crystal & symmetry & system & theory & theoretical band gap [eV] \\
\hline
AlSiCN & P3m1, no. 156 & no spin & HSE06 & 0.43 \\